The reaction Si-C + H2 → Si-H + H-C of one molecule with one Si-C bond in hydrogenated amorphous silicon carbide (SiC:H) with 42% H (modelled as Si40C44H60) (mean over 3 typical bonds) was studied in rev-vdW-DF2 on r2SCAN+rVV10 geometries (remark: the same calculation in r2SCAN+rVV10 missed its lab check on reaction energies; the glass is a bond-switching model), where its energy of the product minus that of the free molecule plus the empty glass equals 0.66 eV.

Within harmonic transition-state theory on rev-vdW-DF2, the reaction MoOI4* → MoOI3* + I* on Si-terminated Mo3Si(110) (remark: this method missed its lab check on barriers) is found to have a log10(k1/s⁻¹), forward step, T = 200 °C of 11.0, a log10(k1/s⁻¹), forward step, T = 300 °C of 11.2, a log10(k1/s⁻¹), forward step, T = 400 °C of 11.4, a log10 of the reverse rate coefficient in s⁻¹ per surface site at 300 °C, for unit coverages of the reacting species of 0.9 and a log10 of the reaction probability per gas-surface collision at 300 °C of 0.0.

Within r2SCAN+rVV10, (Zn, Si)-codoped w-AlN with Zn on 8.33% and Si on 8.33% of cation sites (relaxed lattice parameters and positions (zero stress), one Al40Zn4Si4N48 SQS, no configurational averaging) (remark: not checked against measurements) is found to have an a-axis lattice constant of 3.101 Å and a lattice parameter c of 4.988 Å.

Within B2GP-PLYP-D3(BJ)//ωB97X-D3(BJ), the gas-phase dissociative ionization e⁻ + GaF3(PMe3) → GaF2(PMe3) + F⁺ + 2 e⁻ (remark: not checked against measurements) is found to have a thermochemical reaction threshold ΔE(0 K) of 23.06 eV.

Within r2SCAN ΔSCF on r2SCAN+rVV10 geometries, an O atom (in HMgO; bonded to H and Mg, and to Zn of the surface) of the adsorbed product of the step O-Mg(C5H5)* + H2O → O-Mg(OH)* + CpH (earlier: MgCp2 binds at O-H and loses Cp as CpH) on non-crystalline InGaZnO4 carrying 6.9 OH per nm² of surface (adsorbate coverage of 0.86 per nm²) (remark: not checked against measurements; one small patch, and a learned potential made the glass; the surface is metastable, as it has a lower form; the product may have lower forms) is found to have a ΔBE(O 1s) vs. gas-phase H2O (reference O bonded to 2 H) of -3.79 eV, a ΔBE_initial(O 1s) vs. O bonded to 2 H in H2O(g) of -0.91 eV and a screening contribution to the O 1s binding energy shift with respect to O bound to 2 H atoms in gaseous H2O of -2.88 eV.

Within r2SCAN+rVV10, tetragonal (P42/nmc) Hf0.5Zr0.5O2 (clamped to the polar phase's (101) plane at +2% biaxial strain, in its own lowest orientation, one quasi-random Hf16Zr16O64 cell) (remark: not checked against measurements; the tetragonal cell is distorted, and is tetragonal only on average) is found to have an average ion-clamped dielectric constant ε∞ of 4.89.

Within r2SCAN, a substitutional chlorine impurity (Cl_O) in an amorphous oxide of In and Ga in the atomic ratio 1:1 (Ga–O bond distances of 1.85, 1.88 and 2.04 Å at this oxygen site before the defect is introduced) (remark: a learned potential made the glass; not checked against measurements; one site in one model; the ion has left its site, so it's more like an interstitial near a neutral vacancy; includes a lasting rearrangement of the glass) is found to have a (+1/-1) level's depth below the conduction band minimum of -1.06 eV.

Within r2SCAN+rVV10, monoclinic (P21/c) HfO2 with Al on 12.5% of the cation sites and compensating vacancies on 3.12% of the O sites, with the dopants filling adjacent cation planes in turn, normal to the polar phase's b axis (stress-free, Hf28Al4O62 cell) (remark: not checked against measurements) is found to have an arithmetic mean of the Voigt and Reuss bulk moduli of 199 GPa and a shear modulus G (VRH) of 90 GPa.

Within rev-vdW-DF2, the band of the O-H stretch of OH bonded to three Mg (4 modes per cell) at the reacting site before the step O-H* + SiMe3(NMe2) → O-SiMe3* + HNMe2 on hydroxylated MgO(111), with 13.1 bridging OH per nm² (0.9 nm² surface cell) is found to have an average length of the bonds undergoing the stretching vibration of 0.964 Å.

Slip by 1/6[-1-12] on (111) in ZrC in Fm-3m was studied in r2SCAN (remark: not checked against measurements), where its ideal shear strength (atoms relaxed only normal to the slip plane) equals 24.09 GPa and its generalized stacking fault energy (GSFE) at the end of the slip path, relaxed only normal to the fault plane equals 2759 mJ/m².

A substitutional Fe impurity at the Si site in sinoite (disilicon dinitride oxide) (charge -1, spin 5/2, about C1 symmetry, nucleus: Si with 1 O at 1.63 Å and 3 N at 1.67 to 1.74 Å, 2.99 Å from the atom with the most spin) was studied in DD-PBE0 on HSE06 geometries (remark: the isotropic part lacks core polarization), where its A_iso(²⁹Si) equals -2.41 MHz and its silicon-29 dipolar hyperfine coupling constant (A∥ − A_iso)/2 equals -0.53 MHz.

A surface Ni atom (bonded to 3 Si, and to N of the adsorbate; 0.2 Å above the adsorbate-free surface's top heavy atom) beside reacted NF3 (split into N (on Ni and Si) and 3 × F (on Si)) on pristine NiSi(010) in the Pnma setting with b as the smallest lattice parameter (adsorbate coverage of 0.89 per nm²) was studied in r2SCAN ΔSCF on r2SCAN+rVV10 geometries (remark: its lab check passed, but had no case like this; the thin slab distorts; the surface is metastable, as it has a lower form; other products may be lower), where its Ni 2p3/2 relative binding energy (substrate line set to zero) equals -1.15 eV, its Ni 2p3/2 core-level shift excluding final-state screening, relative to the same line of the substrate equals -0.99 eV and its relaxation contribution to the Ni 2p3/2 chemical shift with respect to the substrate peak equals -0.16 eV.

The reaction Ru(tmm)(CO)3 → Ru(tmm)(CO)2* + CO (Ru(tmm)(CO)3 = tricarbonyl(trimethylenemethane)ruthenium) at a full inhibitor layer of 3-hexyne (bound by hexyne + H* → C6H11*; 2.7 per nm²), less one molecule per cell, on amorphous TiO2 with 4.1 OH per nm² (1.46 nm² cell) was studied in optB88-vdW//r2SCAN+rVV10 (remark: not checked against measurements; one patch of a glass that a learned potential made), where its final-state energy with products adsorbed, relative to reactants at infinite separation equals 0.44 eV.

CH3C(C)OH adsorbed on Ru(0001) was studied in rev-vdW-DF2, where its shortest adsorbate-to-substrate C–Ru bond distance equals 2.02 Å, its longest C–C bond in the adsorbed species equals 1.49 Å, its C–H bond length in the adsorbate equals 1.10 Å, its C–O bond length in the adsorbate equals 1.34 Å and its O–H bond length in the adsorbate equals 0.99 Å.

Within transition-state theory on rev-vdW-DF2//r2SCAN+rVV10 (no better than guessing on published processes), the initial uptake of MoO2Cl2 after the inhibitor (dimethylamino)trimethylsilane (100 Pa; a layer with a one-molecule gap in each cell wherever it stays) on clean Co(0001) surface versus an a-HfO2 surface with 6.7 OH groups per nm² (P_prec = 10 Pa) (remark: this method missed its lab check on sticking probabilities; first steps on ideal surfaces, not a film's selectivity; one patch of a glass that a learned potential made; this approach missed its lab check on selectivity; uptake on Co(0001) is rough) is found to have a log10(R_Co(0001)/R_HfO2) for uptake at 250 °C of 0.6.

Within BEEF-vdW on rescaled rev-vdW-DF2 geometries, Ti in place of one N atom in the top plane of the N-terminated ε-TaN(10-11) surface (structural relaxation displaces titanium from the site) (remark: the same calculation in rev-vdW-DF2 missed its lab check on pure metals; magnetic, but relaxed without spin) is found to have a substitution energy (Ti taken from solid Ti, N returned to gaseous NH3 minus 3/2 H2) of 2.61 eV.